Computed values

At the r2SCAN level, Fe10GaB3 in Fm-3m, No. 225 shows a largest atomic moment of 2.57 μB, a magnetisation of 1.82 T, a size of the spin polarisation at Fermi level of 26 % and a lead of parallel spins over the best other order of 162 meV per magnetic atom. At the r2SCAN level, LiNi2Rh in Cmmm, No. 65 shows a largest atomic moment of 0.57 μB, a magnetisation of 0.35 T, a size of the spin polarisation at Fermi level of 37 % and a lead of parallel spins over the best other order of 9 meV per magnetic atom.